Q: What does DFT-PBEsol give for ScAlSe2Te in Imm2, orthorhombic?
A: The isotropic shear modulus μ (Hill approximation) is 25.39 GPa, the E_Hill is 64.82 GPa, the ΔH_mix relative to Sc2Se2Te (Immm) and Al2Se2Te (Immm) is 33.28 meV/atom, the Poisson's ratio (Hill) is 0.276, the polycrystalline longitudinal sound velocity is 4.156 km/s and the transverse sound velocity v_t of the polycrystalline aggregate is 2.310 km/s.

Task: estimate the PET-OMAD-S (machine-learned potential) result for the hafnium molybdenum silicide Hf2Mo3Si4 in P21/c, monoclinic.
Answer: isotropic shear modulus μ (Hill approximation) 90.86 GPa, E_Hill 234.2 GPa, Poisson's ratio (Hill) 0.289, polycrystalline longitudinal sound velocity 5.769 km/s, transverse sound velocity v_t of the polycrystalline aggregate 3.145 km/s and Debye temperature Θ_D from the average sound velocity 421.5 K